Simulation summary

Compound, Space group, Case, Method, Remark, Result
Mn2Fe2CoPd2Ni, Fmmm, -, DFT-LDA, -, DOS within ~0.4 eV of EF 1.424 states/eV per atom; near-EF spin polarization -9.39 %; highest spin moment of any atom 2.982 μ_B
HoTlSe2, R-3m, -, HSE06 hybrid DFT, doubtful, calculated bandgap 1.41 eV
ZrCoGe, Pnma, "(001) surface plane, 10.7 Å film", DFT (PBEsol), -, workfunction 3.57 eV
Ba2AuSi, R3m, -, DFT (PBEsol), -, lowest q = 0 optical phonon frequency ν_opt (minus sign if imaginary) 57.49 cm^-1
TiGeO4, Cmmm, "Ga substituting for Ge, 1 in 4", MACE-MPA-0 (machine-learned potential), -, substitution energy 0.68 eV
Mo3Co3Al2, R32, "(10-10) surface plane, 6.0 Å film", EAM (force field), -, surface energy γ 1.67 J/m^2
Ba2CuSi2O7, C2/c, "neutral argon interstitial defect (Ar_{i}), 24-atom cell", optPBE-vdW, -, calculated largest energy gap near the Fermi level 2.692 eV; calculated E_LUMO − E_HOMO 0.523 eV
Mg2AuAg, P4/mmm, "calcium replacing magnesium (Ca_{Mg}), 1 in 16", HSE06 hybrid DFT, -, substitution energy 0.28 eV